Y3Cu5 intermetallic (space group Cmcm, #63); r2SCAN; nearest neighbours (Cu–Cu) 2.43 Å; nearest neighbours (Y–Cu) 2.88 Å
Mg2Pt3Si (magnesium platinum silicide) (space group R-3m, #166); r2SCAN; nearest neighbours (Pt–Si) 2.45 Å; nearest neighbours (Mg–Pt) 2.81 Å
SrYCuSi3 (strontium yttrium copper silicide) (space group Fmmm, #69); r2SCAN; nearest neighbours (Cu–Si) 2.28 Å; nearest neighbours (Si–Si) 2.32 Å; nearest neighbours (Y–Si) 3.11 Å; nearest neighbours (Sr–Cu) 3.18 Å
Ge1 S2 Sr1 (space group Pmc21, #26); r2SCAN; nearest neighbours (Ge–S) 2.28 Å; nearest neighbours (Sr–S) 2.99 Å
MgZrAgIn intermetallic (space group Pmmm, #47); r2SCAN; nearest neighbours (Mg–Ag) 2.98 Å; nearest neighbours (Zr–In) 2.98 Å
Tl2Sn3I8 (thallium tin iodide) (space group C2/m, #12); r2SCAN+rVV10; nearest neighbours (Sn–I) 3.07 Å; nearest neighbours (Tl–I) 3.45 Å
I2 S2 U1 (space group C2/m, #12); r2SCAN+rVV10; nearest neighbours (S–S) 2.06 Å; nearest neighbours (U–S) 2.76 Å; nearest neighbours (U–I) 3.09 Å
Co1 Cu1 Ga2 Hf2 Ir2 (space group P-4m2, #115); r2SCAN; nearest neighbours (Co–Ga) 2.69 Å; nearest neighbours (Hf–Co) 2.69 Å; nearest neighbours (Hf–Ir) 2.69 Å; nearest neighbours (Ir–Ga) 2.69 Å; nearest neighbours (Hf–Cu) 2.70 Å
K2RuONCl5 (potassium pentachloronitrosylruthenate(II)) (space group Pnma, #62); r2SCAN; nearest neighbours (O–N) 1.14 Å; nearest neighbours (Ru–N) 1.72 Å; nearest neighbours (Ru–Cl) 2.38 Å; nearest neighbours (K–Cl) 3.22 Å
FrRb2SiF7 (space group P4/mbm); r2SCAN; nearest neighbours (Si–F) 1.69 Å; nearest neighbours (Rb–F) 2.89 Å; nearest neighbours (Fr–F) 2.94 Å
C20H13ClS (space group P-1, #2); r2SCAN+rVV10; nearest neighbours (C–H) 1.08 Å; nearest neighbours (C–C) 1.37 Å; nearest neighbours (C–Cl) 1.74 Å; nearest neighbours (C–S) 1.77 Å
Sr2AgAu (space group P21/m); r2SCAN; nearest neighbours (Ag–Au) 2.91 Å; nearest neighbours (Sr–Ag) 3.29 Å; nearest neighbours (Sr–Au) 3.30 Å
FeCo3Si4 (iron cobalt silicide) (space group R3, #146); r2SCAN; nearest neighbours (Fe–Si) 2.27 Å; nearest neighbours (Co–Si) 2.28 Å
Ca3Ni2As3 (calcium nickel arsenide) (space group Cmcm, #63); r2SCAN; nearest neighbours (Ni–As) 2.35 Å; nearest neighbours (Ca–As) 2.91 Å; nearest neighbours (Ca–Ni) 3.01 Å
La3Pt4Al4 intermetallic (space group Immm, #71); r2SCAN; nearest neighbours (Pt–Al) 2.61 Å; nearest neighbours (La–Pt) 2.96 Å
Hf2TaGe6 (space group C222); r2SCAN; nearest neighbours (Ge–Ge) 2.70 Å; nearest neighbours (Ta–Ge) 2.71 Å; nearest neighbours (Hf–Ge) 2.73 Å